DFT results

| Crystal | Case | Theory | Remark | Transition level above valence band of amorphous InGa3Zn2O8 (0/-1) [eV] |
|---|---|---|---|---|
| Hf-site Ga near the a-HfO2/a-InGa3Zn2O8 interface | layer: amorphous HfO2, distance from interface 2: 0.8 Å, bonded atoms: 6 O | HISS | one site in one model; a metastable level in HSE06; the same calculation in HSE06 missed its lab check | 1.13 |